Crystal	Case	Functional	Remark	Result
C substituting for O near the a-HfO2/a-InGa3Zn2O8 interface	0.1 Å from interface 1 on the amorphous HfO2 side	DFT (r2SCAN)	one site in one model; one charge is only metastable; the same calculation in HSE06 missed its lab check	transition level above valence band of amorphous InGa3Zn2O8 (-1/-2) 2.18 eV
N on O's site with added H near the interface of amorphous Al2O3 on amorphous InGa3Zn2O8	0.2 Å into the amorphous InGa3Zn2O8 from interface 1	hybrid DFT (HSE06)	one site in one model; a metastable level; the glass itself may hold the carrier; the passivant doesn't stay bonded at the defect; a nearby site is lower; a lower state of another sort isn't counted; includes a wider rearrangement of the stack; an unsure charge correction; its depth differs with its charge; this method missed its lab check	transition level above valence band of amorphous InGa3Zn2O8 (+4/+3) 2.02 eV